First-principles data

When TcCuBa₂O₆ in I4/mmm, no. 139 is calculated with r²SCAN, the heat of formation is -2.10 eV per atom.
When La₂O₃Te in Immm, no. 71 is calculated with r2SCAN+rVV10, the heat of formation is -3.00 eV per atom.
We ran r2SCAN+rVV10 on ordered PdI₀.₅Br₀.₅Cl in P1, no. 1 and found that its heat of formation is -0.50 eV per atom.
When V4O7F in Cm is calculated with r2SCAN+U, the heat of formation is -2.56 eV per atom.
When NaGaC₂O₆ in R3̄, no. 148 is calculated with r²SCAN, the heat of formation is -1.77 eV per atom.
We ran r²SCAN on Hf3Co4Sn in P4/mmm and found that its heat of formation is -0.37 eV per atom.
When Ba₃Sn₂O₉H₄ in P1̄, no. 2 is calculated with r2SCAN+rVV10, the heat of formation is -2.12 eV per atom.
When WScMn₂O₆ in P1, no. 1 is calculated with r2SCAN+U, the heat of formation is -2.53 eV per atom.
When RbNbAs₂O₈ in C2/m, no. 12 is calculated with r²SCAN, the heat of formation is -1.93 eV per atom.
We ran r²SCAN on Al₂Ag₃Mg in Immm, no. 71 and found that its heat of formation is -0.09 eV per atom.
When Si₃N₂H₃Cl₁₁ in P1, no. 1 is calculated with r2SCAN+D4, the heat of formation is -1.09 eV per atom.
When PtLi in Fd3̄m, no. 227 is calculated with r²SCAN, the heat of formation is -0.42 eV per atom.
When Al₄Cu₄Mn₄Y in I4/mmm, no. 139 is calculated with r²SCAN, the heat of formation is -0.23 eV per atom.
When Co₂CaO₆ in P3̄1m, no. 162 is calculated with r²SCAN, the heat of formation is -1.43 eV per atom.
We ran r²SCAN on Li2Ba2Ir2O9 in P-3m1 and found that its heat of formation is -1.70 eV per atom.
We ran r²SCAN on Gd₂Ca₇O₁₀ in R3̄m, no. 166 and found that its heat of formation is -3.30 eV per atom.
We ran r2SCAN+D4 on P₈O₁₇ in P1, no. 1 and found that its heat of formation is -1.98 eV per atom.
We ran r2SCAN+rVV10 on SmZnBi3 in Pm-3m and found that its heat of formation is 0.09 eV per atom.
We ran r2SCAN+U on MoCuF₄ in I4₁md, no. 109 and found that its heat of formation is -2.18 eV per atom.
When ScNiO₃ in R3, no. 146 is calculated with r²SCAN, the heat of formation is -2.41 eV per atom.
When CsK₂HoP₂O₈ in P3̄m1, no. 164 is calculated with r²SCAN, the heat of formation is -2.83 eV per atom.
When Li2CaRu3P3 in P4/nmm is calculated with GGA-PBEsol, the heat of formation is -0.80 eV per atom.
We ran PBE+U on CaZnMn2O4 in Cmmm and found that its heat of formation is -2.16 eV per atom.
When pseudo-hollandite Cr₅TlS₈ is calculated with r²SCAN, the heat of formation is -1.01 eV per atom.
We ran r²SCAN on SnTh₂N₂Br in P4/nmm, no. 129 (spin-unpolarized) and found that its heat of formation is -1.80 eV per atom.
When Be₂IrV₅ in P4̄m2, no. 115 is calculated with r²SCAN, the heat of formation is -0.28 eV per atom.
When SnCoTh in P6̄2m, no. 189 is calculated with r²SCAN, the heat of formation is -0.43 eV per atom.
We ran r²SCAN on Hf2SnO6 in P2/c and found that its heat of formation is -3.11 eV per atom.
When KB₂H₇ in Pca2₁, no. 29 is calculated with r²SCAN, the heat of formation is -0.29 eV per atom.
When Rh₃VTi₂As₃ in I4̄m2, no. 119 is calculated with r²SCAN, the heat of formation is -0.84 eV per atom.
When VFeCoO₅ in C2/m, no. 12 is calculated with r2SCAN+U, the heat of formation is -1.88 eV per atom.
When Be₄Ni₃Mn in P4/mmm, no. 123 is calculated with r2SCAN+rVV10, the heat of formation is -0.35 eV per atom.